First-principles data

* Co(0001) under 3% of biaxial tension: RPBE d-band centre of top-layer Co with respect to EF -1.32 eV